Computed values

Within phonons alone in r2SCAN, at 300 K, rock-salt ScSe is found to have an electron mean free path λ at 300 K (r2SCAN) of 1.7 nm.